First-principles data

crystal & symmetry & system & method & surface energy σ [J m-2] \\
\hline
AlHF2 & C2/c & (010) surface & r2SCAN & 0.63 \\